PaO2F (space group P-3m1); PBE; volume 14.3 Å³/atom
BiTlCl6 (space group C2); optB86b-vdW; volume 29.6 Å³/atom
Ni5V (space group C2/m); r2SCAN; volume 10.8 Å³/atom
Ho2NiPdSb2 (space group P-4m2), no spin; r2SCAN; volume 21.6 Å³/atom
Tl3LiCl6 (space group R-3); r²SCAN+rVV10; volume 25.7 Å³/atom
ordered CsI0.5Br0.5 (space group Pmma); r²SCAN+rVV10; volume 42.8 Å³/atom
InYF6 (space group Pmn21); r²SCAN+rVV10; volume 11.6 Å³/atom
AgPt7 (space group Fm-3m); PBE; volume 15.8 Å³/atom